formula, symmetry, system, theory, surface energy per unit area [J m-2]
tetragonal Ag1 Cu2 S4 Sb1, I-42m, (001) slab, r2SCAN, 0.34